{"compound": "C_O + H near the interface of amorphous SiO2 on amorphous InGaZnO4", "system": "6.7 Å into the a-InGaZnO4 from interface 2", "method": "r2SCAN", "remark": "one site in one model; one charge is only metastable; the glass itself may hold the carrier; the passivant doesn't stay bonded at the defect; includes a wider rearrangement of the stack; an unsure charge correction; the same calculation in HSE06 missed its lab check", "+5/+4 trap level above the valence band edge of amorphous InGaZnO4 [eV]": 2.07}